DFT results

InGaNAs in Pmm2, no. 25; MACE-MPA-0 (machine-learned potential) (remark: doubtful: it relaxed to a cell whose proportions differ from the given one's by over 8%); Θ_D (elastic): 239.5 K
CsSnAs in P6_3mc, no. 186; DFT (LDA); Θ_D (elastic): 188.3 K
In2AlN3 in P3m1, no. 156; DFT-PBEsol; Θ_D (elastic): 454.1 K
GaBAs2 in P-4m2, no. 115; DFT-PBEsol; Θ_D (elastic): 445.8 K
HgZn2S3 in P3m1, no. 156; AM05; Θ_D (elastic): 260.7 K
fergusonite YNbO4 in C2/c; PET-OMAD-S (machine-learned potential); Θ_D (elastic): 491.6 K
ε-HfH2; DFT-PBEsol; Θ_D (elastic): 283.7 K
HfVB2 in P4/mmm, no. 123; DFT-PBEsol; Θ_D (elastic): 530.9 K
MgLi2O2 in P-3m1; PBE+D3(BJ); Θ_D (elastic): 933.1 K
WGeTi in I4mm, no. 107; DFT-r2SCAN; Θ_D (elastic): 412.4 K
rock-salt LaS in Fm-3m, no. 225; DFT-PBEsol; Θ_D (elastic): 313.2 K; vs expt.: Debye temperature = 276 K (NaCl type, calorimetric, from specific heat at helium temperatures)
ZrNbSi2 in R-3m, no. 166; DFT-PBEsol; Θ_D (elastic): 408.5 K
matlockite-type BaFCl; DFT-PBEsol; Θ_D (elastic): 245.5 K
Na4IF3 in Pm-3m, no. 221; PET-OMAD-S (machine-learned potential); Θ_D (elastic): 290.8 K
IrRhAl2 in P4/mmm, no. 123, (1,1) superlattice; RPBE; Θ_D (elastic): 411.4 K
anatase TiO2 in I41/amd, at 7.5 GPa; DFT-PBEsol; Θ_D (elastic): 581.7 K; vs expt.: TiO2 (rutile, P42/mnm) at ambient pressure: Debye temperature = 780 K (low-temperature limit)
Cs2SnBr2Cl4 in I4/mmm, no. 139; PET-OMat-S (machine-learned potential); Θ_D (elastic): 109.3 K
ordered Ta0.5Nb0.5C in P-6m2, no. 187; DFT-r2SCAN; Θ_D (elastic): 490.0 K
AlB2-type ScB2, under an applied pressure of 15 GPa; DFT-PBEsol; Θ_D (elastic): 1196 K; vs expt.: ScB2 (AlB2 type, P6/mmm) at ambient pressure: Debye temperature = 1020 K
In2AlAs3 in P3m1, no. 156; DFT-PBEsol; Θ_D (elastic): 272.1 K
Nb2Si in P-3m1, no. 164; DFT-PBEsol; Θ_D (elastic): 326.4 K
Sn2SbAs in P4/mmm; DFT-PBEsol (remark: doubtful); Θ_D (elastic): 231.0 K
AlB2-type YB2; DFT-PBEsol; Θ_D (elastic): 800.3 K
CsCl-type CaPd; DFT-PBEsol; Θ_D (elastic): 230.5 K